DFT results

We ran r²SCAN+rVV10 on rescaled r²SCAN geometries on one O atom captured by the C monovacancy in hexagonal AlCTi2 (space group P63/mmc) (O next to 6 Ti, including the vacancy's formation, O taken from O2 gas, removed C referred to the pure element) (remark: not checked against measurements) and found that its dissolution energy neglecting zero-point vibrations is -3.78 eV and its E_sol incl. r2SCAN ZPE is -3.75 eV.
When the decomposition of surface-bound CH3C(O)NCH2 to surface-bound CH3C(O)NCH and hydrogen adatom on Ni(111) is calculated with harmonic transition-state theory on rev-vdW-DF2 (remark: this method missed its lab check on barriers), the base-10 logarithm of the forward reaction rate constant in s⁻¹ at 200 °C is 7.3, the base-10 logarithm of the forward reaction rate constant in s⁻¹ at 300 °C is 8.4, the base-10 logarithm of the forward reaction rate constant in s⁻¹ at 400 °C is 9.1, the log10 kb (s⁻¹ per site, unit coverages) at 300 °C is 7.7 and the log10 of the reactive sticking coefficient at 300 °C is 0.0.
We ran rev-vdW-DF2//r²SCAN+rVV10 on the reaction C6H9* + H2O → hexyne + OH* at a full inhibitor layer of 3-hexyne (bound by hexyne → C6H9* + ½ H2; 3.2 per nm²) on pristine Ru(0001) (1.57 nm² cell) (remark: r2SCAN+rVV10 missed its lab check on layers' densities and losses) and found that its reaction energy from the separated reactants to the adsorbed products is -0.41 eV, its reaction energy from the separated reactants to the separated products is 2.01 eV, its net reaction energy with reactants and products at infinite separation and the surface annealed is 1.73 eV and its energy required to desorb the gaseous product is 2.42 eV.
We ran r²SCAN+rVV10 on Ti-doped tetragonal Hf0.5Zr0.5O2 (P42/nmc) with 6.25% of the cation sites substituted (clamped to the polar phase's (111) plane at -1% biaxial strain, in its own lowest orientation, one quasi-random Hf15Zr15Ti2O64 cell) (remark: the tetragonal cell is distorted, and is tetragonal only on average) and found that its average volume per cation is 33.52 Å³ and its half the trace of the in-plane stress tensor (tensile positive) is 0.1 GPa.
When the reaction Mo(N(CH3)2)4* → Mo(N(CH3)2)3* + N(CH3)2* on Mo(110) precovered with 1.7 N(CH3)2 per nm² (1.75 nm² cell) is calculated with harmonic transition-state theory on RPBE//rev-vdW-DF2 (remark: may be too fast, as any rise to the separated fragments isn't counted), the decadic logarithm of the reactive sticking coefficient at 300 °C in the absence of blocking by the layer is -11.0.
When a substitutional phosphorus impurity at the nitrogen site paired with a native gallium interstitial in GaN (gallium nitride) (charge +1) is calculated with DFT-r2SCAN, the net atomic charge from Bader analysis for one Ga atom 1.2 Å from the center of the defect is 0.70 e, the net atomic charge from Bader analysis for one Ga atom 2.1 Å from the center of the defect is 1.44 e, the avg. Bader charge (2 Ga sites, 2.3 Å from defect center) is 1.46 e, the avg. Bader charge (2 N sites, 2.5 Å from defect center) is -1.63 e, the net atomic charge from Bader analysis for one N atom 2.9 Å from the center of the defect is -1.60 e and the net atomic charge from Bader analysis for one N atom 3.0 Å from the center of the defect is -1.60 e.
We ran DFT-PBEsol on wurtzite Al0.67Sc0.33N with Y on 8.33% of the cation sites ((0001) film at 0% biaxial strain, one quasi-random Al28Sc16Y4N48 cell, lowest unconstrained path found for polarization reversal in 48 formula units) (remark: not checked against measurements) and found that its energy barrier for polarization reversal is 61.6 meV per formula unit.
We ran DFT-HSE06 on a substitutional magnesium impurity at the silicon site paired with a missing oxygen atom in alpha-quartz silica (space group P3221) (in its lowest form at each charge) (remark: not checked against measurements) and found that its Ω_rel for q = -1 with EF at the valence-band maximum is 19.1 Å³ and its relaxation volume in charge state -1 with the Fermi level at the conduction band minimum is 2.3 Å³.
When atomic F on the Si-terminated tetragonal MoSi2(112) surface (the most weakly bound atom of an adsorbed layer of 4.8 F atoms/nm² (4 per cell), with the others left on the surface, most stable site) is calculated with rev-vdW-DF2, the height of F relative to the top atomic plane of the clean surface is 1.75 Å, the closest fluorine–silicon contact distance is 1.63 Å, the distance from F to its nearest F neighbor in the adlayer is 4.54 Å and the AIM atomic charge q_F is -0.83 e.
When the gas-phase dissociative ionization e⁻ + HfCp(NH2) → Hf(NH2) + Cp⁺ + 2 e⁻ is calculated with B2GP-PLYP-D3(BJ)//ωB97X-D3(BJ) (remark: not checked against measurements), the 0 K thermochemical threshold energy is 12.61 eV.
When LiLaSn2 (space group Cmcm) (r2SCAN structure, axes c < a < b) is calculated with r²SCAN + Boltzmann transport with a constant relaxation time (remark: this method missed its lab check on Hall coefficients for a constant mean free path; so anisotropic that a polycrystal's value can lie far from the mean), the ordinary RH (B ∥ a, B → 0, 295 K) is -19.6 ×10⁻¹⁰ m³/C, the ordinary RH at 295 K (H ∥ b, low-field limit, negative if electron-like) is 3.65 ×10⁻¹⁰ m³/C, the low-field ordinary Hall coefficient RH at 295 K for B ∥ c is -15.7 ×10⁻¹⁰ m³/C and the directionally averaged low-field Hall coefficient R0 at T = 295 K is -10.5 ×10⁻¹⁰ m³/C.
We ran DFT-r2SCAN on a substitutional carbon impurity at the oxygen site paired with a missing oxygen atom in β-gallium oxide (in its lowest form at each charge) (remark: its two charges lie on unlike sites or axes; not checked against measurements) and found that its (2+/0) CTL above the VBM is 1.87 eV, its dε(+2/0)/dP, referenced to the VBM is 9 meV/GPa and its d(EC − ET)/dp, +2/0 level is 36 meV/GPa.
When an isolated pair of neutral Rb and Cd atoms (lowest electronic state found, head-on collision, by centre-of-mass energy) is calculated with scalar-relativistic LDA (remark: not checked against measurements), the distance of closest approach r0 at E = 1 eV is 2.565 Å, the distance of closest approach r0 at E = 3 eV is 2.220 Å, the distance of closest approach r0 at E = 10 eV is 1.810 Å, the distance of closest approach r0 at E = 30 eV is 1.487 Å, the distance of closest approach r0 at E = 100 eV is 1.170 Å and the distance of closest approach r0 at E = 300 eV is 0.920 Å.
When the exchange of a host Ni atom with a neighboring Ni vacancy in orthorhombic Al3Ni5 (space group Cmmm) (2.64 Å jump with fractional vector 0.03, -0.25, 0.5, from the 4e Ni site to the 4h Ni site, with the a axis shorter than b) is calculated with r²SCAN + a wind-force scattering model (remark: this method missed its lab check; its sign is often wrong in transition metals), the electron-wind parameter K = ρZ_wind for I ∥ jump vector, counted negative when the wind drives the atom along the electron flow is -52 μΩ·cm, the K (= Z*w·ρ, I ∥ b, negative along the electron flow) is -3 μΩ·cm and the wind-force parameter K = Z*w ρ for c-axis current (negative when the electron wind pushes the atom along the electron flow) is -99 μΩ·cm.
We ran DFT-HSE06 on oxygen vacancy near the SiO2/Si(111) interface (5.6 Å into the amorphous SiO2 from interface 2, at a site bonded to 2 Si) (remark: one site in one model; one charge is only metastable; this method missed its lab check) and found that its configuration-coordinate difference ΔQ between the +2 and +1 charge states is 4.4 amu^½ Å.
When the gas-phase dissociative electron attachment e⁻ + MeNH2 → CH3⁻ + NH2 (parent molecule: methylamine) is calculated with ωB97M-V//ωB97X-D3(BJ) (remark: not checked against measurements), the 0 K thermochemical threshold energy is 3.53 eV.